[HSE06] V_Ge near the interface of HfO2/SiO2 on Si0.5Ge0.5(001) strained to Si, interface 1 (SiO2 on the upper (001) face of Si0.5Ge0.5), 1.7 Å into Si0.5Ge0.5, bonded to 4 Si (remark: one site in one model; the defect moves or rebonds away from this site): integrated spin density in charge state +1 = 1 μ_B, minimum Si–Si distance across the vacancy (q = +1) = 2.39 Å, peak single-atom spin from Hirshfeld population analysis, on Si, in the +1 charge state = 0.52 μ_B
[HSE06] (CH)_Se substitutional defect in an isolated GaSe monolayer (remark: such sites, shapes and spins missed their lab check): spin magnetic moment per supercell, charge state +1 = 0.0 μ_B, spin magnetic moment per supercell, charge state 0 = 1 μ_B, spin magnetic moment per supercell, charge state -1 = 0.0 μ_B
[HSE06+D3(BJ)] O vacancy near the interface between amorphous Al2O3 and monolayer WSe2, Al2O3 on top, 1.7 Å from interface 1 in a-Al2O3, coordinated by 3 Al (remark: one site in one model): integrated spin density in charge state +2 = 0.00 μ_B, minimum Al–Al distance across the vacancy (q = +2) = 3.39 Å
[HSE06+D3(BJ)] O vacancy with 2 N in place of 2 O beside it near the interface of amorphous HfO2 on monolayer MoS2, depth in a-HfO2 = 1.1 Å, relative to interface 1 (remark: one site in one model; involves a charge at which two N have bonded as N2 or its anion; the defect moves or rebonds away from this site): integrated spin density in charge state +2 = 0.00 μ_B
[HSE06-D3(BJ) on r2SCAN+rVV10 geometries] one N atom on free-standing graphene with a trivacancy, where it lands (remark: bonds of the sheet break open): net magnetic moment = 1 μ_B
[HSE06] In vacancy near the interface of Al2O3 on an In-terminated InP(001) surface, 3.5 Å into the InP from interface 1, the upper cation-terminated (001) face of InP against Al2O3, site bonded to 4 P (remark: one site in one model; the defect moves or rebonds away from this site): integrated spin density in charge state 0 = 1 μ_B, minimum P–P distance across the vacancy (q = 0) = 2.23 Å, peak single-atom spin from Hirshfeld population analysis, on P, in the 0 charge state = 0.44 μ_B
[HSE06] N-decorated O vacancy near the interface of amorphous HfO2 on amorphous SiO2, depth in a-HfO2 = 1.2 Å, relative to interface 1 (remark: one site in one model): integrated spin density in charge state +1 = 0.00 μ_B, d(N–O), shortest bond of the N atom, q = +1 = 1.393 Å, intrinsic atomic orbital (IAO) partial charge of N in charge state +1 = -0.51 e
[HSE06] O_i near the Al2O3/In0.5Ga0.5As(001) interface with As termination, 0.4 Å into the In0.5Ga0.5As from interface 1, the upper As-terminated (001) face of In0.5Ga0.5As against Al2O3, bonded to 3 Al at charge 0, bonded to 3 Al at charge -2 (remark: one site in one model; the defect moves or rebonds away from this site): integrated spin density in charge state 0 = 0.00 μ_B, d(O–Al), shortest bond of the O atom, q = 0 = 1.748 Å, intrinsic atomic orbital (IAO) partial charge of O in charge state 0 = -0.91 e
[HSE06] N vacancy plus O close to the interface between Si3N4 and a polar face of GaN, 1.5 Å deep in a-Si3N4 on Ga-face GaN (0001), interface 1 (remark: one site in one model): integrated spin density in charge state 0 = 1 μ_B, d(O–Si), shortest bond of the O atom, q = 0 = 1.581 Å, intrinsic atomic orbital (IAO) partial charge of O in charge state 0 = -0.87 e, peak single-atom spin from Hirshfeld population analysis, on Ga, in the 0 charge state = 0.46 μ_B
[HSE06] Si-site La near the a-La2O3/a-SiO2 interface, 6.1 Å from interface 1 in a-SiO2, coordinated by 4 O (remark: one site in one model): integrated spin density in charge state -1 = 0.00 μ_B, d(La–O), shortest bond of the La atom, q = -1 = 2.207 Å, intrinsic atomic orbital (IAO) partial charge of La in charge state -1 = 1.31 e
[HSE06] C on O's site with added H near the interface of amorphous Al2O3 on amorphous InGaZnO4, 0.1 Å into the amorphous InGaZnO4 from interface 2 (remark: one site in one model; the defect moves or rebonds away from this site; its depth differs with its charge): integrated spin density in charge state +3 = 0.00 μ_B
[HSE06] interstitial carbon near the Si(001)/SiO2 interface (model 2), 1.3 Å into Si, measured from interface 1, 3 Si bonds (q = +1), 3 Si bonds (q = -2) (remark: one site in one model; the defect moves or rebonds away from this site): integrated spin density in charge state +1 = 1 μ_B, d(C–Si), shortest bond of the C atom, q = +1 = 1.789 Å, intrinsic atomic orbital (IAO) partial charge of C in charge state +1 = -0.94 e, peak single-atom spin from Hirshfeld population analysis, on C, in the +1 charge state = 0.39 μ_B
[HSE06] Si on C's site near the interface of nitrided SiO2 on the polar faces of 4H-SiC, 3.1 Å into the 4H-SiC from interface 2, the C face, (000-1), of 4H-SiC against nitrided SiO2, at a site bonded to 4 Si (remark: one site in one model): integrated spin density in charge state +1 = 1 μ_B, d(Si–C), shortest bond of the Si atom, q = +1 = 2.010 Å, intrinsic atomic orbital (IAO) partial charge of Si in charge state +1 = 0.01 e, peak single-atom spin from Hirshfeld population analysis, on C, in the +1 charge state = 0.51 μ_B
[HSE06] H_i near the SiO2/Si0.75Ge0.25(001) interface, Si0.75Ge0.25 strained to Si, distance to interface 1 = 0.6 Å, in a-SiO2, CN(Si) = 1 at q = +1, CN(Si) = 1 at q = -1 (remark: one site in one model; its rebonding leaves an atom further out short of a bond): integrated spin density in charge state -1 = 0.00 μ_B, d(H–Si), shortest bond of the H atom, q = -1 = 1.483 Å, intrinsic atomic orbital (IAO) partial charge of H in charge state -1 = -0.16 e
[r2SCAN+rVV10] one S atom on free-standing monolayer 1H-MoS2 with two S vacancies, one in each face and as close as they can be, at the top of the permeation barrier (remark: bonds of the sheet break open; changing places with one of the sheet's atoms may be far easier): net magnetic moment = 2 μ_B
[HSE06] O vacancy with added H near the interface of amorphous SiO2 on β-Ga2O3(-201), 1.0 Å inside β-phase Ga2O3 from interface #1 (remark: one site in one model): integrated spin density in charge state -1 = 0.00 μ_B, d(H–Ga), shortest bond of the H atom, q = -1 = 1.608 Å, intrinsic atomic orbital (IAO) partial charge of H in charge state -1 = -0.18 e